ordered Ga$_{0.25}$Al$_{0.75}$P (space group #215), Ce$_{\mathrm{Al}}$ defect, chemically ordered alloy by DFT (r2SCAN) → nearest-neighbour Ce–P distance, charge state +1 2.64 Å, distance of the Ce atom from the lattice site, charge +1 0.38 Å, nearest-neighbour Ce–P distance, charge state 0 2.73 Å, distance of the Ce atom from the lattice site, charge 0 0.09 Å